Sc3Ga5O12 (space group Ia-3d) was studied in G0W0 from r²SCAN (with r²SCAN's spin-orbit coupling added), where its calculated least direct gap by G0W0 with spin-orbit coupling equals 6.28 eV and its calculated excess of the least direct gap over the band gap by G0W0 with spin-orbit coupling equals 0.00 eV. Within G0W0 from r²SCAN (with r²SCAN's spin-orbit coupling added), guanajuatite (Bi2Se3) is found to have a calculated least direct gap by G0W0 with spin-orbit coupling of 1.07 eV and a calculated excess of the least direct gap over the band gap by G0W0 with spin-orbit coupling of 0.00 eV. Within G0W0 from r²SCAN (with r²SCAN's spin-orbit coupling added), Li3LaAs2 (space group P-3m1) is found to have a calculated least direct gap by G0W0 with spin-orbit coupling of 1.43 eV and a calculated excess of the least direct gap over the band gap by G0W0 with spin-orbit coupling of 0.61 eV. ZnSc2S4 (space group Imma) was studied in G0W0 from r²SCAN (with r²SCAN's spin-orbit coupling added), where its calculated least direct gap by G0W0 with spin-orbit coupling equals 1.91 eV and its calculated excess of the least direct gap over the band gap by G0W0 with spin-orbit coupling equals 0.00 eV. KSrSb (space group P4/nmm) was studied in G0W0 from r²SCAN (with r²SCAN's spin-orbit coupling added), where its calculated least direct gap by G0W0 with spin-orbit coupling equals 2.24 eV and its calculated excess of the least direct gap over the band gap by G0W0 with spin-orbit coupling equals 0.03 eV. Bi2ZnTiO6 (space group P3) was studied in G0W0 from r²SCAN (with r²SCAN's spin-orbit coupling added), where its calculated least direct gap by G0W0 with spin-orbit coupling equals 4.47 eV and its calculated excess of the least direct gap over the band gap by G0W0 with spin-orbit coupling equals 0.10 eV. Within G0W0 from r²SCAN (with r²SCAN's spin-orbit coupling added), γ-Bi2WO6 is found to have a calculated least direct gap by G0W0 with spin-orbit coupling of 3.76 eV and a calculated excess of the least direct gap over the band gap by G0W0 with spin-orbit coupling of 0.01 eV. Within G0W0 from r²SCAN (with r²SCAN's spin-orbit coupling added), Pb5Se4Cl2 (space group C2/m) is found to have a calculated least direct gap by G0W0 with spin-orbit coupling of 1.06 eV and a calculated excess of the least direct gap over the band gap by G0W0 with spin-orbit coupling of 0.00 eV. α-Bi2O3 (space group P2_1/c) was studied in G0W0 from r²SCAN (with r²SCAN's spin-orbit coupling added), where its calculated least direct gap by G0W0 with spin-orbit coupling equals 3.38 eV and its calculated excess of the least direct gap over the band gap by G0W0 with spin-orbit coupling equals 0.14 eV. beta-NaFeO2-type MgSiN2 was studied in G0W0 from r²SCAN, where its calculated least direct gap by G0W0 with spin-orbit coupling equals 6.75 eV and its calculated excess of the least direct gap over the band gap by G0W0 with spin-orbit coupling equals 0.45 eV. cubic Cs3Sb was studied in G0W0 from r²SCAN (with r²SCAN's spin-orbit coupling added), where its calculated least direct gap by G0W0 with spin-orbit coupling equals 2.05 eV and its calculated excess of the least direct gap over the band gap by G0W0 with spin-orbit coupling equals 0.28 eV. Mg3(BO3)2 (space group R-3c) was studied in G0W0 from r²SCAN, where its calculated least direct gap by G0W0 with spin-orbit coupling equals 7.48 eV and its calculated excess of the least direct gap over the band gap by G0W0 with spin-orbit coupling equals 0.00 eV. ilmenite NaBiO3 (space group R-3) was studied in G0W0 from r²SCAN (with r²SCAN's spin-orbit coupling added), where its calculated least direct gap by G0W0 with spin-orbit coupling equals 3.19 eV and its calculated excess of the least direct gap over the band gap by G0W0 with spin-orbit coupling equals 0.15 eV. Be3Te8SeO16F12 (space group Pm) was studied in G0W0 from r²SCAN (with r²SCAN's spin-orbit coupling added), where its calculated least direct gap by G0W0 with spin-orbit coupling equals 6.18 eV and its calculated excess of the least direct gap over the band gap by G0W0 with spin-orbit coupling equals 0.07 eV. Within G0W0 from r²SCAN, 4H-AlN is found to have a calculated least direct gap by G0W0 with spin-orbit coupling of 6.32 eV and a calculated excess of the least direct gap over the band gap by G0W0 with spin-orbit coupling of 0.21 eV. Within G0W0 from r²SCAN (with r²SCAN's spin-orbit coupling added), CuAu-ordered Ga2SbAs (space group P-4m2) is found to have a calculated least direct gap by G0W0 with spin-orbit coupling of 0.51 eV and a calculated excess of the least direct gap over the band gap by G0W0 with spin-orbit coupling of 0.00 eV.